Simulation summary

borophosphosilicate glass with a 3:2:14 molar ratio of boron to phosphorus to silicon (model composition Si$_{28}$B$_6$P$_4$O$_{75}$), reaction B-O + NH3 → B-NH2 + H-O of one molecule with one B-O bond, one reaction site chosen for a low transition state: 1.37 Å bond, attacked B 3-fold coordinated by O, leaving O linked to 1 B and 1 Si at 144° from the bond
functional: r2SCAN on r2SCAN+rVV10 geometries
remark: barely checked against measurements; the glass is a bond-switching model; other bonds change too; probably about 0.2 eV too low, to judge by coupled cluster on molecules; the highest of 3 saddles
transition-state energy relative to the gas-phase molecule and pristine glass: 0.64 eV
transition-state energy above the molecule's lowest state beside the bond: 0.90 eV